Calculated properties

Within r2SCAN+rVV10, polar orthorhombic Hf₀.₇₅Zr₀.₂₅O₂ with Ge substituting for 3.12% of the cations (σ = 0, Hf₂₃Zr₈GeO₆₄ SQS (one configuration), monodomain, direction 1 = longest axis, direction 3 = +P defined from the fluorite structure) (remark: not checked against measurements) is found to have a d33 of -2.2 pm/V, a d31 of -4.0 pm/V, a d32 of -2.0 pm/V, a d15 of -3.8 pm/V, a d24 of 7.5 pm/V and a d33,f (clamped film, along c) of -3.93 pm/V. Within r2SCAN meta-GGA, Pca21 HfO₂ with N replacing 1.56% of the anions and H replacing 1.56% of the anions (no applied stress, Hf₃₂O₆₂NH model cell, single-domain crystal, axis convention: 1 the longest axis, 3 parallel to P on the fluorite-referenced branch) (remark: not checked against measurements) is found to have a d33 of -1.1 pm/V, a d31 of -3.4 pm/V, a d32 of -1.9 pm/V, a d15 of -3.0 pm/V, a d24 of 6.3 pm/V and a d33,f (clamped film, along c) of -2.61 pm/V. wurtzite-structure GaN containing 4.17 at.% strontium and 4.17 at.% germanium relative to total cations (zero pressure, one Ga₄₄Sr₂Ge₂N₄₈ SQS, single-domain state) was studied in HSE06 hybrid DFT (remark: the same calculation in r2SCAN+rVV10 missed its lab check), where its d33 equals 2.8 pm/V, its d31 equals -1.4 pm/V, its d15 equals -3.4 pm/V and its d33,f (clamped film, along c) equals 2.06 pm/V. La,Sc-codoped polar orthorhombic (Pca2_1) ZrO₂ with La on 3.12% and Sc on 3.12% of the cation sites and compensating vacancies on 1.56% of the O sites (σ = 0, Zr₃₀LaScO₆₃ SQS (one configuration), monodomain, direction 1 = longest axis, direction 3 = +P defined from the fluorite structure) was studied in DFT-LDA (remark: not checked against measurements), where its d33 equals -3.7 pm/V, its d31 equals 0.1 pm/V, its d32 equals -3.9 pm/V, its d15 equals -1.7 pm/V, its d24 equals 8.6 pm/V and its d33,f (clamped film, along c) equals -4.97 pm/V. Sr,W-codoped polar orthorhombic HfO₂ (Pca2₁) with 6.25% Sr and 6.25% W on the cation sites (σ = 0, Hf₂₈Sr₂W₂O₆₄ SQS (one configuration), monodomain, direction 1 = longest axis, direction 3 = +P defined from the fluorite structure) was studied in GGA-PBEsol (remark: not checked against measurements), where its d33 equals -2.4 pm/V, its d31 equals -4.7 pm/V, its d32 equals -1.5 pm/V, its d15 equals -3.1 pm/V, its d24 equals 8.5 pm/V and its d33,f (clamped film, along c) equals -4.30 pm/V. Tb-doped polar orthorhombic ZrO₂ (Pca2₁) with Tb on 18.8% of cation sites and charge-compensating vacancies on 4.69% of O sites (σ = 0, Zr₂₆Tb₆O₆₁ SQS (one configuration), monodomain, direction 1 = longest axis, direction 3 = +P defined from the fluorite structure) was studied in GGA-PBEsol (remark: not checked against measurements; the polar phase is strongly distorted; a more distorted form of the stress-free polar phase is lower), where its d33 equals -1.0 pm/V, its d31 equals 3.5 pm/V, its d32 equals -1.4 pm/V, its d15 equals 4.8 pm/V, its d24 equals 14.2 pm/V and its d33,f (clamped film, along c) equals -0.56 pm/V. Within GGA-PBEsol, La,Mo-codoped polar orthorhombic HfO₂ (Pca2₁) with 12.5% La and 6.25% Mo on the cation sites (σ = 0, Hf₂₆La₄Mo₂O₆₄ SQS (one configuration), monodomain, direction 1 = longest axis, direction 3 = +P defined from the fluorite structure) (remark: not checked against measurements; uncertain, as one strain is very soft) is found to have a d33 of -3.1 pm/V, a d31 of -7.0 pm/V, a d32 of -0.2 pm/V, a d15 of -3.8 pm/V and a d24 of 9.1 pm/V. Within GGA-PBEsol, polar orthorhombic (Pca21) ZrO2 with Ho on 6.25% of the cation sites and compensating vacancies on 1.56% of the O sites (stress-free, one quasi-random Zr30Ho2O63 cell, single domain, axis 1 the long one and 3 along the polarization as counted from fluorite) (remark: not checked against measurements) is found to have a d33 of -2.4 pm/V, a d31 of -1.2 pm/V, a d32 of -3.3 pm/V, a d15 of -2.5 pm/V, a d24 of 9.9 pm/V and a d33,f (clamped film, along c) of -3.92 pm/V. w-ZnS:Ca with Ca at 8.33% of cation sites (zero pressure, one Zn₄₄Ca₄S₄₈ SQS, single-domain state) was studied in DFT-LDA (remark: not checked against measurements), where its d33 equals 8.6 pm/V, its d31 equals -3.6 pm/V, its d15 equals -4.9 pm/V and its d33,f (clamped film, along c) equals 5.29 pm/V.